{"formula": "tetragonal ScVAu4", "sg": "No. 123", "xc": "r²SCAN", "remark": "metallic, and in good metals electrons carry most of the heat", "K/G": 2.63, "longitudinal wave velocity [km s⁻¹]": 3.86, "speed of sound (transverse waves) [km s⁻¹]": 1.94, "Debye sound velocity vD [km s⁻¹]": 2.17, "Debye temp. [K]": 249, "minimum lattice thermal conductivity [W/m-K]": 0.64}
{"formula": "orthorhombic HfTi2S", "sg": "No. 63", "xc": "r²SCAN", "absolute value of the nuclear quadrupole coupling constant of titanium [MHz]": 14.5, "highest-frequency Ti NQR line [MHz]": 3.09, "Vzz at the S nucleus [×10²¹ V/m²]": 1.57, "S quadrupolar asymmetry parameter ηQ": 0.59, "absolute value of the nuclear quadrupole coupling constant of sulfur [MHz]": 2.64, "highest-frequency S NQR line [MHz]": 1.39}
{"formula": "orthorhombic EuPdTl2", "sg": "No. 63", "case": "151Eu Mössbauer spectrum", "xc": "r²SCAN", "Eu Mössbauer shift δ (w.r.t. EuF3) [mm/s]": -9.4, "eQV_zz(Eu) [mm/s]": 11.00, "Vzz at the Eu nucleus [×10²¹ V/m²]": 8.76, "Eu quadrupolar asymmetry parameter ηQ": 0.57}
{"formula": "Y2ScZrAs4", "sg": "P2/m", "xc": "r²SCAN", "unscreened Drude plasma frequency ħω_p [eV]": 3.89, "minimum unscreened ħω_p over polarizations [eV]": 3.83, "energy of the lowest plasmon mode [eV]": 17.00, "solar absorptance at zero transmittance [%]": 60, "daylight transmittance of a 10 nm film [%]": 34, "spectral width of the hyperbolic regime [eV]": 0.00}
{"formula": "monoclinic Ta4BTe5", "sg": "No. 12", "xc": "r²SCAN", "ρ × λ (worst axis) [×10⁻¹⁶ Ω m²]": 118}
{"formula": "orthorhombic Ba2MnThSe5", "sg": "No. 36", "xc": "r2SCAN+rVV10", "highest spin moment in any atom-centred sphere [Bohr magnetons]": 4.17, "energy difference E_non-AM − EAM between the most stable non-altermagnetic and altermagnetic orders [meV per magnetic atom]": -26}
{"formula": "orthorhombic La2Ir2In", "sg": "No. 71", "xc": "r²SCAN", "DOS at the Fermi level [per eV per atom]": 0.69}
{"formula": "orthorhombic NbBeSi", "sg": "No. 62", "xc": "r²SCAN", "DOS at the Fermi level [per eV per atom]": 0.35}
{"formula": "tetragonal Sr2Cu4BiAs3", "sg": "No. 115", "xc": "r²SCAN", "mean atomic volume [Å3/atom]": 20.1}
{"formula": "monoclinic LaPdAu11", "sg": "No. 12", "xc": "r²SCAN", "5d orbital population per Au atom (occupied states)": 9.7, "occupied Au 5d band center relative to the Fermi level [eV]": -4.32}
{"formula": "tetragonal Sc3Rh2Pt", "sg": "No. 123", "xc": "r²SCAN", "mean atomic volume [Å3/atom]": 16.9}
{"formula": "trigonal ZrNiPdAl", "sg": "No. 164", "xc": "r²SCAN", "intensity reflection coefficient at 450 nm [%]": 47, "intensity reflection coefficient at 550 nm [%]": 45, "intensity reflection coefficient at 633 nm [%]": 40, "intensity reflection coefficient at 650 nm [%]": 40}